Calculated properties

Task: estimate the optB88-vdW result for HfTi2SnC4 (hafnium titanium tin carbide) (space group P3m1) (remark: doubtful: it includes the strain energy of another functional's geometry).
Answer: formation enthalpy -0.1 eV atom⁻¹

Task: estimate the PET-MAD-S 1.6 (machine-learned potential) result for ordered In0.8Al0.2Sb (space group Imm2).
Answer: formation enthalpy -0.2 eV atom⁻¹

Task: estimate the r2SCAN+D3(BJ) result for Pt3Se4S2 (space group C2/m).
Answer: formation enthalpy -0.5 eV atom⁻¹

Task: estimate the GAM result for Nb2Ru intermetallic (space group P4/mmm).
Answer: formation enthalpy -0.2 eV atom⁻¹

Task: estimate the MS1 result for SrAg2S2 (strontium silver sulfide) (space group I4/mmm).
Answer: formation enthalpy -0.8 eV atom⁻¹

Task: estimate the hybrid DFT (HSE06) result for ordered Sn0.1875Si0.3125Ge0.5 (space group R3m) (remark: doubtful: it includes the strain energy of another functional's geometry).
Answer: formation enthalpy 0.1 eV atom⁻¹

Task: estimate the DFT (r2SCAN) result for RuRh3 intermetallic (space group I4/mmm).
Answer: formation enthalpy 0.0 eV atom⁻¹

Task: estimate the hybrid DFT (HSE06) result for CoMn7 intermetallic (space group Fm-3m) (remark: doubtful).
Answer: formation enthalpy 0.2 eV atom⁻¹